Computed values

With r²SCAN, we obtain for Zn2SeS in P-4m2, No. 115 a mean linear thermal expansion coefficient at 300 K within the full quasi-harmonic approximation (r2SCAN) of 7.9 10⁻⁶/K and a degree of cancellation of the positive thermal expansivity contribution by negative-γ phonon modes at T = 300 K (r2SCAN meta-GGA) of 10 %. With r²SCAN, we obtain for Ca2Pd3O8 in C2/m a mean linear thermal expansion coefficient at 300 K within the full quasi-harmonic approximation (r2SCAN) of 6.0 10⁻⁶/K and a degree of cancellation of the positive thermal expansivity contribution by negative-γ phonon modes at T = 300 K (r2SCAN meta-GGA) of 5 %. Calculations on Nb3Se2 in I4/mmm with r2SCAN+rVV10 yield a mean linear thermal expansion coefficient at 300 K within the full quasi-harmonic approximation (r2SCAN) of 8.7 10⁻⁶/K, a lowest principal thermal expansivity at 300 K from r²SCAN of 6.8 10⁻⁶/K and a maximum coefficient of linear thermal expansion in any direction at 300 K (r2SCAN) of 9.0 10⁻⁶/K. With r²SCAN, we obtain for Y2Al2Sn3 in C2/m a mean linear thermal expansion coefficient at 300 K within the full quasi-harmonic approximation (r2SCAN) of 13.2 10⁻⁶/K and a degree of cancellation of the positive thermal expansivity contribution by negative-γ phonon modes at T = 300 K (r2SCAN meta-GGA) of 0.00 %. With r²SCAN, we obtain for ZnLiKO2 in C2/m, No. 12 a mean linear thermal expansion coefficient at 300 K within the full quasi-harmonic approximation (r2SCAN) of 21.0 10⁻⁶/K and a degree of cancellation of the positive thermal expansivity contribution by negative-γ phonon modes at T = 300 K (r2SCAN meta-GGA) of 0.00 %.